With DFT (PBE), we obtain for chalcopyrite MgGeAs2 a mh* (harmonic average over directions) of 0.104 m₀.

With DFT (PBE), we obtain for AlN (space group F-43m) a mh* (harmonic average over directions) of 0.647 m₀.